Computed values

[r²SCAN] RhPdZnGa (#99), (110) facet, 8.6 Å film: density of states within about 0.2 eV of the Fermi level = 0.335 states/eV per atom
[DFT-LDA] hafnium trisulphide (#11), indium-for-sulfur substitution (InS) (site 1 of 3), 4.17% In (remark: doubtful): net spin moment of the cell = 0.047 μB, largest spin moment on one atom = 0.006 μB
[PET-OMAD-S (machine-learned potential)] In6NP4As (#146): formation energy = -0.12 eV/atom
[rigid-ion Morse (force field)] Al2Si2O7 (#12), (010) facet, 8.1 Å film: surface energy = 2.38 J/m2
[r²SCAN] PtAg3 (I4/mmm), (100) surface, 4.0 Å film: surface energy = 1.23 J/m2
[HSEsol] W2IrRh (#139), (100) facet, 5.8 Å film (remark: doubtful: it includes the strain energy of another functional's geometry): surface energy = 4.04 J/m2
[GGA-PBEsol] PtAu3, (11-20) film, about 7 Å thick ({110} on the underlying cubic axes), with Ni for the outermost Au: net magnetic moment = 0.21 μB/atom
[DFT-LDA] Ba4SbI5 (C2/m), (100) surface, 10.1 Å film: electron affinity = 2.92 eV
[GGA-PBEsol] ordered Sn0.5Si1.5GeC (#156), neutral tin monovacancy (VSn) (site 2 of 2), 48-atom cell: density of states within about 0.4 eV of the Fermi level = 0.170 states/eV per atom
[HSE] calcium carbonate-IIIb, (100) facet, 8.7 Å film: ionization energy = 6.84 eV
[DFT-LDA] ordered CsNa0.5Li0.5Se (#115): volume = 28.9 Å³/atom
[GGA-PBEsol] TiTaC (#160), neutral titanium monovacancy (VTi) (site 1 of 2), 24-atom cell, from the pure elements: formation energy = 4.37 eV